DFT results

Crystal, Symmetry, Case, Functional, Formation energy [eV/atom], expt.
C6 Mg1 N6 Na4 S6, "P3̄1c, no. 163", -, r2SCAN, -0.41, -
Sr2Ag2O5, Pna21, -, r²SCAN+U+rVV10, -1.57, -
Na2 O6 Si1 Te1, "R3, no. 146", -, r2SCAN, -1.97, -
Fe5CoGa2, Pbam, -, PBEsol, -0.11, -
CuV2O6, P-1, -, r²SCAN+U, -2.00, -
Ca2LaO2(AsO4), Cmc21, no spin, r2SCAN, -2.88, -
As2 Cu3 K3, "R3̄m, no. 166", -, r²SCAN+rVV10, -0.38, -
Ge1 O2 Rh1, "R3̄m, no. 166", -, r2SCAN, -0.74, -
Hf2 O1 Zr2, "P3̄m1, no. 164", -, r2SCAN, -1.11, -
Ba2 Co1 La2 O12 Te2, "R3̄, no. 148", -, r2SCAN, -2.42, -
Fe6 Ga6 Y1, "Immm, no. 71", -, r2SCAN, -0.28, -
V₂GeC MAX phase, -, NSP calculation, r2SCAN, -0.54, -
Fe2 Ge3 Mn1, "Cmmm, no. 65", -, r2SCAN, -0.04, -
Ruddlesden-Popper Ca₃Ti₂O₇, -, -, r2SCAN, -3.42, formation enthalpy -4004 kJ/mol (298 K)
V4O9, Pnma, -, r²SCAN+U, -2.37, -
Bi1 Ir1 O6 Sr2, "R3̄, no. 148", -, r2SCAN, -1.89, -